{"formula": "ordered Al0.4In0.2Ga0.4As", "sg": "Cm", "xc": "PET-OMAD-S+D3(BJ) (machine-learned potential)", "lowest q = 0 optical phonon frequency ν_opt (minus sign if imaginary) [cm⁻¹]": 45.42}
{"formula": "PdNi2InSb", "sg": "P3m1", "xc": "r2SCAN", "lowest q = 0 optical phonon frequency ν_opt (minus sign if imaginary) [cm⁻¹]": 87.08}
{"formula": "AgCuZnSiSe4", "sg": "I-4", "case": "under biaxial strain of +1% in the (100) plane, other dimensions fixed", "xc": "r2SCAN", "lowest q = 0 optical phonon frequency ν_opt (minus sign if imaginary) [cm⁻¹]": 48.91}
{"formula": "CsKAgSb", "sg": "P21/m", "case": "under biaxial strain of -3.6% in the (001) plane, other dimensions fixed", "xc": "PBEsol", "lowest q = 0 optical phonon frequency ν_opt (minus sign if imaginary) [cm⁻¹]": 48.67}
{"formula": "Ga2At3", "sg": "I41/amd", "xc": "r2SCAN", "lowest q = 0 optical phonon frequency ν_opt (minus sign if imaginary) [cm⁻¹]": -49.92}
{"formula": "wurtzite MgTe", "case": "+1.5% shear deformation between [11-20] and [0001]", "xc": "r2SCAN", "lowest q = 0 optical phonon frequency ν_opt (minus sign if imaginary) [cm⁻¹]": 41.89, "orientation-averaged phonon thermal conductivity at room temperature [W/m-K]": 15.81, "in-plane (⊥ c) lattice thermal conductivity at room temperature [W/m-K]": 15.01, "c-axis lattice thermal conductivity at room temperature [W/m-K]": 17.42, "mean phonon thermal conductivity κph at room temperature, excluding phonon-isotope scattering [W/m-K]": 16.74}
{"formula": "Al3B2P5", "sg": "Imm2", "xc": "PBEsol", "lowest q = 0 optical phonon frequency ν_opt (minus sign if imaginary) [cm⁻¹]": 102.2, "orientation-averaged phonon thermal conductivity at room temperature [W/m-K]": 37.70, "mean phonon thermal conductivity κph at room temperature, excluding phonon-isotope scattering [W/m-K]": 38.05}
{"formula": "ZrPtS3Te", "sg": "P3m1", "case": "under biaxial strain of +1% in the (0001) plane, other dimensions fixed", "xc": "r2SCAN+D3(BJ)", "lowest q = 0 optical phonon frequency ν_opt (minus sign if imaginary) [cm⁻¹]": 26.76}
{"formula": "Co2B", "sg": "I4/mcm", "case": "+1.6% biaxial strain in the (001) plane", "xc": "PBEsol", "lowest q = 0 optical phonon frequency ν_opt (minus sign if imaginary) [cm⁻¹]": 165.1}
{"formula": "Ti2TaS5Se", "sg": "P3m1", "xc": "r2SCAN+D3(BJ)", "lowest q = 0 optical phonon frequency ν_opt (minus sign if imaginary) [cm⁻¹]": 27.09}
{"formula": "NiAg2In", "sg": "I4/mmm", "case": "same cell size and shape as AuAg2In", "xc": "r2SCAN", "lowest q = 0 optical phonon frequency ν_opt (minus sign if imaginary) [cm⁻¹]": 55.64}
{"formula": "B19 TiAu", "case": "under biaxial strain of +1.5% in the (001) plane, other dimensions fixed", "xc": "PBEsol", "lowest q = 0 optical phonon frequency ν_opt (minus sign if imaginary) [cm⁻¹]": 71.99}